Calculated properties

- hydrogen-terminated silicon (111) with one Si-H bond per top-layer atom, etch step (*Si)GeHCl2 + HF(g) → *SiH + GeHCl2F(g) (HF breaking the last Ge-Si back bond), 1.15 nm² cell: transition-state theory on HSE06-D3(BJ)//r²SCAN+rVV10 with a CCSD(T) cluster correction (remark: r2SCAN+rVV10 missed its lab check on barriers) decadic logarithm of the barrier-crossing frequency per vacant site in s⁻¹ from the gas at 1 Torr and 25 °C -33.2, decadic logarithm of the barrier-crossing frequency per vacant site in s⁻¹ from the gas at 1 Torr and 250 °C -17.8, decadic logarithm of the barrier-crossing frequency per vacant site in s⁻¹ from the gas at 1 Torr and 600 °C -9.4, log10 k (k in s⁻¹, reaction from the adsorbed state, 25 °C) -27.1, log10 k (k in s⁻¹, reaction from the adsorbed state, 250 °C) -10.5
- Si(001)-(2×1):H, reaction SiH4(g) + H* → SiH3* + H2(g) (exchange with a surface group; the two bonds swap partners) at a surface Ge atom next to Si, 2.36 nm² cell: transition-state theory on rev-vdW-DF2//r²SCAN+rVV10 (remark: not checked against measurements) log10 of the number of barrier crossings per second per free site from the gas at 1 Torr, 400 °C -12.2, log10 of the number of barrier crossings per second per free site from the gas at 1 Torr, 600 °C -8.5, log10 of the number of barrier crossings per second per free site from the gas at 1 Torr, 800 °C -6.1, log10 of the number of barrier crossings per second per free site from the gas at 1 Torr, 1000 °C -4.5
- clean Ge0.875Sn0.125(001)-(2×1), coherently strained to the Ge lattice constant (−1.9%), reaction Si2H6(g) → Si2H5* + H* (dissociative adsorption) at the two atoms of one dimer (bare Ge and bare Ge), 2.56 nm² cell: transition-state theory on r²SCAN+rVV10 (remark: this method missed its lab check on barriers; one random arrangement of the alloy) log10 of the number of barrier crossings per second per free site from the gas at 1 Torr, 300 °C 1.8, log10 of the number of barrier crossings per second per free site from the gas at 1 Torr, 400 °C 1.8, log10 of the number of barrier crossings per second per free site from the gas at 1 Torr, 500 °C 1.8, log10 of the surface reaction rate constant in s⁻¹, starting from the adsorbed state, at 300 °C 8.1, log10 of the surface reaction rate constant in s⁻¹, starting from the adsorbed state, at 400 °C 8.7, log10 of the surface reaction rate constant in s⁻¹, starting from the adsorbed state, at 500 °C 9.1
- α-cristobalite SiO2(101) with 4.9 single silanols per nm², etch step (*O)3Si(CH3) + HF(g) → (*O)3SiF + CH4(g) (HF replacing CH3), 1.63 nm² cell: transition-state theory on HSE06-D3(BJ)//r²SCAN+rVV10 with a CCSD(T) cluster correction (remark: r2SCAN+rVV10 missed its lab check on barriers) decadic logarithm of the barrier-crossing frequency per vacant site in s⁻¹ from the gas at 1 Torr and 25 °C -28.4, decadic logarithm of the barrier-crossing frequency per vacant site in s⁻¹ from the gas at 1 Torr and 250 °C -15.2, decadic logarithm of the barrier-crossing frequency per vacant site in s⁻¹ from the gas at 1 Torr and 600 °C -8.1, log10 k (k in s⁻¹, reaction from the adsorbed state, 25 °C) -27.0, log10 k (k in s⁻¹, reaction from the adsorbed state, 250 °C) -10.0, log10 k (k in s⁻¹, reaction from the adsorbed state, 600 °C) -1.0
- 4H-polytype SiC(000-1) otherwise covered by H, reaction C2H2(g) → C2H2* (addition to dangling bonds; one C atom bonds to each site) at two neighbouring top atoms (bare C and bare C), 0.98 nm² cell: transition-state theory on HSE06-D3(BJ)//r²SCAN+rVV10 (remark: r2SCAN+rVV10 missed its lab check on barriers; a spin crossing wasn't calculated; its electronic state is in doubt) log10 of the number of barrier crossings per second per free site from the gas at 1 Torr, 1100 °C 4.0, log10 of the number of barrier crossings per second per free site from the gas at 1 Torr, 1350 °C 4.0, log10 of the number of barrier crossings per second per free site from the gas at 1 Torr, 1600 °C 4.1
- clean (-111) facet of m-HfO2, etch step CH3Cl(g) → CH3 (on 1 O) + Cl (on 1 Hf) (CH3Cl breaking its C-Cl bond), 1.31 nm² cell: transition-state theory on RPBE//r²SCAN+rVV10 (remark: not checked against measurements) common logarithm of the reaction frequency per free site in s⁻¹ at 25 °C, gas supplied at 1 Torr -25.1, common logarithm of the reaction frequency per free site in s⁻¹ at 250 °C, gas supplied at 1 Torr -13.6, common logarithm of the reaction frequency per free site in s⁻¹ at 600 °C, gas supplied at 1 Torr -7.3
- H-covered Ge(110), reaction SnH4(g) + H* → SnH3* + H2(g) (exchange with a surface group; the two bonds swap partners) at a surface Ge atom, 1.36 nm² cell: transition-state theory on RPBE//r²SCAN+rVV10 (remark: not checked against measurements) log10 of the number of barrier crossings per second per free site from the gas at 1 Torr, 300 °C -13.6, log10 of the number of barrier crossings per second per free site from the gas at 1 Torr, 400 °C -11.0, log10 of the number of barrier crossings per second per free site from the gas at 1 Torr, 500 °C -9.1
- β-Si3N4(10-10) with surface group densities of 4.5 nm⁻² for NH2 and 4.5 nm⁻² for NH, etch step (*N)3Si(NH2) + HF(g) → (*N)2SiF(NH2) + *NH (HF breaking the Si-N back bond, with a neighbouring group of the surface as the proton's relay), 1.32 nm² cell: transition-state theory on HSE06-D3(BJ)//r²SCAN+rVV10 with a ωB97M-V cluster correction (remark: r2SCAN+rVV10 missed its lab check on barriers) decadic logarithm of the barrier-crossing frequency per vacant site in s⁻¹ from the gas at 1 Torr and 250 °C -9.4, decadic logarithm of the barrier-crossing frequency per vacant site in s⁻¹ from the gas at 1 Torr and 600 °C -4.6, log10 k (k in s⁻¹, reaction from the adsorbed state, 25 °C) -21.3, log10 k (k in s⁻¹, reaction from the adsorbed state, 250 °C) -6.7, log10 k (k in s⁻¹, reaction from the adsorbed state, 600 °C) 1.1
- clean Si(001)-2×1, with one Sn atom just under the site, reaction AsH3(g) → AsH2* + H* (dissociative adsorption) at the two atoms of one dimer (bare Si and bare Si), 2.36 nm² cell: transition-state theory on RPBE//r²SCAN+rVV10 (remark: r2SCAN+rVV10 missed its lab check on barriers) log10 of the number of barrier crossings per second per free site from the gas at 1 Torr, 400 °C 0.9, log10 of the number of barrier crossings per second per free site from the gas at 1 Torr, 600 °C 1.3, log10 of the number of barrier crossings per second per free site from the gas at 1 Torr, 800 °C 1.6, log10 of the number of barrier crossings per second per free site from the gas at 1 Torr, 1000 °C 1.8
- β-ZrF4(100) with one added ZrF4 unit, ligand transfer F* + HCl → Cl* + HF, which hands Cl to the added Zr atom (originally bonded to 6 F), 1.54 nm² cell: transition-state theory on RPBE//r²SCAN+rVV10 (remark: r2SCAN+rVV10 missed its lab check on barriers; the products lie above the transition state; the saddle may be that of another motion) common logarithm of the reaction frequency per free site in s⁻¹ at 150 °C, gas supplied at 1 Torr 2.7, common logarithm of the reaction frequency per free site in s⁻¹ at 250 °C, gas supplied at 1 Torr 2.5, common logarithm of the reaction frequency per free site in s⁻¹ at 350 °C, gas supplied at 1 Torr 2.4
- AlN(10-10), with one NH2 on each top Al and one H on each top N, reaction N-AlCl2* + H → N-AlCl* + HCl (ligand's removal by a hydrogen atom; following N-H* + AlCl3 → N-AlCl2* + HCl; the grafted Al is bonded to one N and two NH2 of the surface), 0.93 nm² cell: transition-state theory on RPBE//r²SCAN+rVV10 (remark: not checked against measurements; the products lie above the transition state) log10 of the number of barrier crossings per second per free site from the gas at 1 Torr, 100 °C -2.6, log10 of the number of barrier crossings per second per free site from the gas at 1 Torr, 200 °C -0.9, log10 of the number of barrier crossings per second per free site from the gas at 1 Torr, 300 °C 0.2, log10 of the number of barrier crossings per second per free site from the gas at 1 Torr, 400 °C 1.0
- hydroxylated bixbyite In2O3(111), with 3.4 bridging OH per nm², reaction O-H* + ZnMe2 → O-ZnMe* + CH4 (first ligand exchange), 1.78 nm² cell: transition-state theory on HSE06-D3(BJ)//r²SCAN+rVV10 (remark: r2SCAN+rVV10 missed its lab check on barriers) log10 of the number of barrier crossings per second per free site from the gas at 1 Torr, 300 °C 4.6, log10 of the number of barrier crossings per second per free site from the gas at 1 Torr, 400 °C 4.3, common logarithm of the rate constant in s⁻¹ for going from an intermediate over the barrier at 100 °C 1.8, common logarithm of the rate constant in s⁻¹ for going from an intermediate over the barrier at 200 °C 4.3, common logarithm of the rate constant in s⁻¹ for going from an intermediate over the barrier at 300 °C 5.8, common logarithm of the rate constant in s⁻¹ for going from an intermediate over the barrier at 400 °C 7.0
- amorphous HfOF2, ligand transfer F* + SiCl4 → Cl* + SiFCl3, which hands Cl to a top Hf atom (originally bonded to 6 F), 1.39 nm² cell: transition-state theory on RPBE//r²SCAN+rVV10 (remark: r2SCAN+rVV10 missed its lab check on barriers; a higher saddle may lie on the way; one site of one small amorphous model) common logarithm of the reaction frequency per free site in s⁻¹ at 150 °C, gas supplied at 1 Torr -17.3, common logarithm of the reaction frequency per free site in s⁻¹ at 250 °C, gas supplied at 1 Torr -13.8, common logarithm of the reaction frequency per free site in s⁻¹ at 350 °C, gas supplied at 1 Torr -11.5